Computed values

Within detailed balance with unit sticking on optB88-vdW//rev-vdW-DF2, CH3CHCH2/W(110) (remark: the same calculation in rev-vdW-DF2 missed its lab check on binding energies) is found to have a log10 k_des (s⁻¹) at 200 °C of -0.2, a log10 k_des (s⁻¹) at 300 °C of 2.9 and a log10 k_des (s⁻¹) at 400 °C of 5.1.
Within detailed balance with unit sticking on optB88-vdW//rev-vdW-DF2, adsorbed CH3Br on Si-terminated C54-TiSi2(111) (remark: the same calculation in rev-vdW-DF2 missed its lab check on binding energies) is found to have a log10 k_des (s⁻¹) at 200 °C of 11.2, a log10 k_des (s⁻¹) at 300 °C of 11.8 and a log10 k_des (s⁻¹) at 400 °C of 12.2.
MoOBr4/Mo(321) was studied in detailed balance with unit sticking on RPBE//rev-vdW-DF2 (remark: the same calculation in rev-vdW-DF2 missed its lab check on binding energies; some starts fell apart, so it may be short-lived), where its log10 k_des (s⁻¹) at 200 °C equals -29.2, its log10 k_des (s⁻¹) at 300 °C equals -21.1 and its log10 k_des (s⁻¹) at 400 °C equals -15.4.
Within detailed balance with unit sticking on optB88-vdW//rev-vdW-DF2, cyclic C(CHCH3)CHCHCHCH adsorbed on the Ni(111) surface (remark: the same calculation in rev-vdW-DF2 missed its lab check on binding energies) is found to have a log10 k_des (s⁻¹) at 200 °C of -9.9, a log10 k_des (s⁻¹) at 300 °C of -4.9 and a log10 k_des (s⁻¹) at 400 °C of -1.4.
AlH2Cl/Ru(0001) was studied in detailed balance with unit sticking on RPBE//rev-vdW-DF2 (remark: the same calculation in rev-vdW-DF2 missed its lab check on binding energies), where its log10 k_des (s⁻¹) at 200 °C equals -14.0, its log10 k_des (s⁻¹) at 300 °C equals -8.7 and its log10 k_des (s⁻¹) at 400 °C equals -5.0.
Within detailed balance with unit sticking on optB88-vdW//rev-vdW-DF2, RhCl(PF3)2/Rh(111) (remark: the same calculation in rev-vdW-DF2 missed its lab check on binding energies) is found to have a log10 k_des (s⁻¹) at 200 °C of -17.1, a log10 k_des (s⁻¹) at 300 °C of -11.0 and a log10 k_des (s⁻¹) at 400 °C of -6.7.
C6H6 on Al-terminated gamma-TiAl(110) was studied in detailed balance with unit sticking on r²SCAN+rVV10//rev-vdW-DF2 (remark: the same calculation in rev-vdW-DF2 missed its lab check on binding energies; the slab's lower magnetic state isn't used), where its log10 k_des (s⁻¹) at 200 °C equals 10.3, its log10 k_des (s⁻¹) at 300 °C equals 11.0 and its log10 k_des (s⁻¹) at 400 °C equals 11.5.
CH3NH2 on Al-terminated Al3Ta(110) was studied in detailed balance with unit sticking on r²SCAN+rVV10//rev-vdW-DF2 (remark: the same calculation in rev-vdW-DF2 missed its lab check on binding energies), where its log10 k_des (s⁻¹) at 200 °C equals 4.8, its log10 k_des (s⁻¹) at 300 °C equals 6.7 and its log10 k_des (s⁻¹) at 400 °C equals 8.1.
Within detailed balance with unit sticking on optB88-vdW//rev-vdW-DF2, HBr on Si-terminated Mo3Si(110) (remark: the same calculation in rev-vdW-DF2 missed its lab check on binding energies; some starts fell apart, so it may be short-lived) is found to have a log10 k_des (s⁻¹) at 200 °C of 11.1, a log10 k_des (s⁻¹) at 300 °C of 11.6 and a log10 k_des (s⁻¹) at 400 °C of 12.0.
CH3CCH adsorbed on the Al/Ni-terminated NiAl(110) surface was studied in detailed balance with unit sticking on optB88-vdW//rev-vdW-DF2 (remark: the same calculation in rev-vdW-DF2 missed its lab check on binding energies), where its log10 k_des (s⁻¹) at 200 °C equals -2.7, its log10 k_des (s⁻¹) at 300 °C equals 0.8 and its log10 k_des (s⁻¹) at 400 °C equals 3.2.
Within detailed balance with unit sticking on optB88-vdW//rev-vdW-DF2, SiF2I2* on the Ni-terminated δ-Ni2Si(100) surface (axes b < a < c) (remark: the same calculation in rev-vdW-DF2 missed its lab check on binding energies) is found to have a log10 k_des (s⁻¹) at 200 °C of 2.3, a log10 k_des (s⁻¹) at 300 °C of 4.8 and a log10 k_des (s⁻¹) at 400 °C of 6.6.
CH3NHCHCH2 adsorbed on the Co/Si-terminated CoSi(100) surface was studied in detailed balance with unit sticking on RPBE//rev-vdW-DF2 (remark: the same calculation in rev-vdW-DF2 missed its lab check on binding energies), where its log10 k_des (s⁻¹) at 200 °C equals 11.9, its log10 k_des (s⁻¹) at 300 °C equals 13.0 and its log10 k_des (s⁻¹) at 400 °C equals 13.8.
Within detailed balance with unit sticking on RPBE//rev-vdW-DF2, CH3 on Al-terminated Al3Ti(110) (remark: the same calculation in rev-vdW-DF2 missed its lab check on binding energies) is found to have a log10 k_des (s⁻¹) at 200 °C of -0.8, a log10 k_des (s⁻¹) at 300 °C of 2.0 and a log10 k_des (s⁻¹) at 400 °C of 3.9.
Within detailed balance with unit sticking on rev-vdW-DF2, CH3I adsorbed on Mo/N-terminated β-Mo2N(001) (remark: this method missed its lab check on binding energies) is found to have a log10 k_des (s⁻¹) at 200 °C of 3.2, a log10 k_des (s⁻¹) at 300 °C of 5.2 and a log10 k_des (s⁻¹) at 400 °C of 6.5.
HCN/Co(0001) was studied in detailed balance with unit sticking on RPBE//rev-vdW-DF2 (remark: the same calculation in rev-vdW-DF2 missed its lab check on binding energies), where its log10 k_des (s⁻¹) at 200 °C equals 6.5, its log10 k_des (s⁻¹) at 300 °C equals 8.3 and its log10 k_des (s⁻¹) at 400 °C equals 9.5.
Within detailed balance with unit sticking on optB88-vdW//rev-vdW-DF2, SiF3CH3/Ir(111) (remark: the same calculation in rev-vdW-DF2 missed its lab check on binding energies) is found to have a log10 k_des (s⁻¹) at 200 °C of 11.7, a log10 k_des (s⁻¹) at 300 °C of 12.2 and a log10 k_des (s⁻¹) at 400 °C of 12.6.
HI on Al-terminated RuAl(100) was studied in detailed balance with unit sticking on rev-vdW-DF2 (remark: this method missed its lab check on binding energies), where its log10 k_des (s⁻¹) at 200 °C equals 11.1, its log10 k_des (s⁻¹) at 300 °C equals 11.6 and its log10 k_des (s⁻¹) at 400 °C equals 12.0.
TiBr4 adsorbed on the N/Ti-terminated TiN(100) surface was studied in detailed balance with unit sticking on RPBE//rev-vdW-DF2 (remark: the same calculation in rev-vdW-DF2 missed its lab check on binding energies), where its log10 k_des (s⁻¹) at 200 °C equals -1.8, its log10 k_des (s⁻¹) at 300 °C equals 1.6 and its log10 k_des (s⁻¹) at 400 °C equals 4.0.
Al(C2H5)3 adsorbed on the Al/Ir-terminated IrAl(110) surface was studied in detailed balance with unit sticking on r²SCAN+rVV10//rev-vdW-DF2 (remark: the same calculation in rev-vdW-DF2 missed its lab check on binding energies; a bond is so stretched that an adsorbate may be little more than its pieces; some starts fell apart, so it may be short-lived), where its log10 k_des (s⁻¹) at 200 °C equals -5.4, its log10 k_des (s⁻¹) at 300 °C equals -1.2 and its log10 k_des (s⁻¹) at 400 °C equals 1.7.
SiH4 adsorbed on Si-terminated TiSi(210) (axes b < c < a) was studied in detailed balance with unit sticking on RPBE//rev-vdW-DF2 (remark: the same calculation in rev-vdW-DF2 missed its lab check on binding energies), where its log10 k_des (s⁻¹) at 200 °C equals 11.7, its log10 k_des (s⁻¹) at 300 °C equals 12.5 and its log10 k_des (s⁻¹) at 400 °C equals 13.0.
Within detailed balance with unit sticking on r²SCAN+rVV10//rev-vdW-DF2, Al(CH3)ClI(ads) on Al-terminated CuAl2(001), θ phase (remark: the same calculation in rev-vdW-DF2 missed its lab check on binding energies) is found to have a log10 k_des (s⁻¹) at 200 °C of -0.8, a log10 k_des (s⁻¹) at 300 °C of 2.3 and a log10 k_des (s⁻¹) at 400 °C of 4.5.
the HF–NiSi(010) adsorption system (nickel/silicon surface termination, Miller indices in the b < a < c setting) was studied in detailed balance with unit sticking on rev-vdW-DF2 (remark: this method missed its lab check on binding energies), where its log10 k_des (s⁻¹) at 200 °C equals 11.8, its log10 k_des (s⁻¹) at 300 °C equals 12.1 and its log10 k_des (s⁻¹) at 400 °C equals 12.3.
SiHCl3 adsorbed on Si-terminated IrSi(011) (axes b < a < c) was studied in detailed balance with unit sticking on r²SCAN+rVV10//rev-vdW-DF2 (remark: the same calculation in rev-vdW-DF2 missed its lab check on binding energies), where its log10 k_des (s⁻¹) at 200 °C equals 10.6, its log10 k_des (s⁻¹) at 300 °C equals 11.4 and its log10 k_des (s⁻¹) at 400 °C equals 12.0.
Within detailed balance with unit sticking on optB88-vdW//rev-vdW-DF2, the HfCl3/HfSi(210) adsorption system (Si-terminated surface, crystal axes chosen so that b < c < a) (remark: the same calculation in rev-vdW-DF2 missed its lab check on binding energies) is found to have a log10 k_des (s⁻¹) at 200 °C of -22.3, a log10 k_des (s⁻¹) at 300 °C of -15.3 and a log10 k_des (s⁻¹) at 400 °C of -10.5.
N2H4 adsorbed on the Hf/N-terminated HfN(100) surface was studied in detailed balance with unit sticking on rev-vdW-DF2 (remark: this method missed its lab check on binding energies; the program warned about an electronic state), where its log10 k_des (s⁻¹) at 200 °C equals 2.5, its log10 k_des (s⁻¹) at 300 °C equals 5.0 and its log10 k_des (s⁻¹) at 400 °C equals 6.8.
Within detailed balance with unit sticking on optB88-vdW//rev-vdW-DF2, HI adsorbed on the Al/Co-terminated CoAl(110) surface (remark: the same calculation in rev-vdW-DF2 missed its lab check on binding energies) is found to have a log10 k_des (s⁻¹) at 200 °C of 8.6, a log10 k_des (s⁻¹) at 300 °C of 9.6 and a log10 k_des (s⁻¹) at 400 °C of 10.3.
SiCl3F adsorbed on the Si-terminated (112) surface of tetragonal WSi2 was studied in detailed balance with unit sticking on rev-vdW-DF2 (remark: this method missed its lab check on binding energies), where its log10 k_des (s⁻¹) at 200 °C equals 12.5, its log10 k_des (s⁻¹) at 300 °C equals 13.0 and its log10 k_des (s⁻¹) at 400 °C equals 13.4.
Within detailed balance with unit sticking on rev-vdW-DF2, CuCl/Cu(111) (remark: this method missed its lab check on binding energies) is found to have a log10 k_des (s⁻¹) at 200 °C of -9.6, a log10 k_des (s⁻¹) at 300 °C of -5.2 and a log10 k_des (s⁻¹) at 400 °C of -2.2.
surface-bound SiH3N(C(CH3)(NCH(CH3)2))(CH(CH3)2) on the Si-terminated (111) facet of NiSi2 was studied in detailed balance with unit sticking on r²SCAN+rVV10//rev-vdW-DF2 (remark: the same calculation in rev-vdW-DF2 missed its lab check on binding energies), where its log10 k_des (s⁻¹) at 200 °C equals 11.6, its log10 k_des (s⁻¹) at 300 °C equals 12.7 and its log10 k_des (s⁻¹) at 400 °C equals 13.4.
Within detailed balance with unit sticking on optB88-vdW//rev-vdW-DF2, Si2Cl6 adsorbed on Si-terminated hexagonal MoSi2(10-11) (remark: the same calculation in rev-vdW-DF2 missed its lab check on binding energies) is found to have a log10 k_des (s⁻¹) at 200 °C of 9.9, a log10 k_des (s⁻¹) at 300 °C of 11.0 and a log10 k_des (s⁻¹) at 400 °C of 11.8.